Simulation summary

[HSE06 hybrid DFT] orthorhombic Cs2SrCdSb2 [Pmc21]: computed VBM–CBM gap = 0.93 eV